{"compound": "amorphous InGaZnO_x (In/Ga/Zn molar ratio 1/3/2)", "system": "In atom (with a share of the trapped electrons; neighbours O at 2.19, 2.26, 2.28, 2.33 and 2.39 Å; nearest metal Zn at 2.76 Å; 1.8 Å from the defect) at an O vacancy (charge 0; the missing O was bonded to 1 In and 2 Zn; nearest metals Zn at 1.8 Å, In at 1.8 Å, Zn at 1.8 Å, In at 3.4 Å and In at 3.4 Å)", "method": "DFT (r2SCAN)", "remark": "not checked against measurements; a learned potential made the glass; with the core hole its sign may differ", "In 1s XPS binding energy shift (initial-state approximation) referenced to the mean of all In sites in the defect-free film [eV]": 0.23, "initial-state contribution to the In 1s binding energy shift, referenced to the same atom with no defect present [eV]": 0.49}
{"compound": "interstitial O atom in the vicinity of the a-HfO₂/a-InGaZnO₄ interface", "system": "3.2 Å into the amorphous HfO2 from interface 2, bonded to 1 Hf + 1 O at charge +2, bonded to 1 Ga + 2 In + 1 Zn at charge -2", "method": "hybrid DFT (HSE06)", "remark": "one site in one model; its depth differs with its charge", "net magnetic moment (spin only) in charge state +1 [Bohr magnetons]": 1, "shortest interatomic distance from the O atom to a bonded neighbor, O, charge state +1 [Å]": 1.312, "IAO charge of the O atom, charge state +1 [e]": -0.30, "max. Hirshfeld spin per atom (O, q = +1) [Bohr magnetons]": 0.48}
{"compound": "intermediate in the aqueous cleavage of the Si-C bond of SiF3-CH2Si(OH)3 (a cluster model of SiC or SiCO) by acid hydrolysis with H3O⁺", "system": "3 further explicit waters, etchant at 1 mol/L, associative path; at this point: adduct", "method": "ωB97M-V/SMD//B3LYP-D4", "bond order (Wiberg) of the Si–C linkage to the departing fragment": 0.74, "intrinsic atomic orbital partial charge on the central silicon atom [e]": 1.93, "partial charge on the leaving carbon from intrinsic atomic orbital analysis [e]": -1.19, "Wiberg index of the Si–O bond just formed": 0.66}
{"compound": "Ta4N5", "space_group": "I4/m", "system": "Pt migration by the interstitial mechanism", "method": "RPBE on r²SCAN geometries", "remark": "not checked against measurements", "E_m along [001] [eV]": 4.02, "upper bound on the 3D migration barrier [eV]": 4.03, "formation energy of the highest transition state for Pt migration, referenced to bulk Pt [eV]": 8.64}
{"compound": "WO₃ with an amorphous structure", "system": "reaction W-O + HF → W-F + H-O of one molecule with one W-O bond, at a typical W–O–W linkage of 121°, breaking bond 1.94 Å, target W bonded to 6 O, leaving O to 2 W", "method": "rev-vdW-DF2 on r²SCAN+rVV10 geometries", "remark": "the same calculation in r2SCAN+rVV10 missed its lab check on reaction energies; a learned potential made the glass; its cells are open ones, with large voids; the search is unsure in glasses with a metal; the attacked bond doesn't fully break", "energy of the product minus that of the free molecule plus the empty glass [eV]": 0.31}
{"compound": "R3m InGaZnO₄ with 11.1% of the Zn atoms replaced by Ge (1.4×10²¹ cm⁻³)", "system": "crystalline, Ga and Zn in distinct layers, ordered neutral dopants, lattice constants fixed at pristine r2SCAN values, dopant site symmetry m, SOC neglected", "method": "DFT (r2SCAN)", "remark": "not checked against measurements", "Fermi energy measured from the bottom of the conduction band for rigid filling of the undoped host bands with as many electrons [eV]": 1.875, "N(E_F) of the undoped host with rigid bands filled to the same electron concentration [per eV per cm³]": 3.1e+21}
{"compound": "AlSb (F-43m) with Mg on 3.12% of the Al sites (5.4×10²⁰ cm⁻³)", "system": "periodic array of neutral dopants, at the undoped r2SCAN+rVV10 lattice, no spin-orbit coupling", "method": "TASK on r²SCAN geometries", "remark": "not checked against measurements", "zone-folding-corrected Fermi velocity ratio v_F(doped)/v_F(undoped band)": 0.96, "unfolded spectral weight at the Fermi level [%]": 91, "Mg contribution to the band at the Fermi level [%]": 0.5, "contribution of the replaced host atom to the band at the Fermi surface before doping [%]": 0.4}
{"compound": "TiSi₂", "space_group": "#70", "system": "vacancy-mediated migration of cadmium, Si-site species + V_Si pair, cell setting a < b < c, chemical-potential range cut off by elemental precipitation or spontaneous vacancies, stability against other compounds not imposed", "method": "PBEsol on r²SCAN geometries", "remark": "the same calculation in r2SCAN missed its lab check; diffusion in real samples may be far faster", "activation energy of diffusion with equilibrium vacancies, Ti-rich [eV]": 2.44, "activation energy of diffusion with equilibrium vacancies, Si-rich [eV]": 3.45}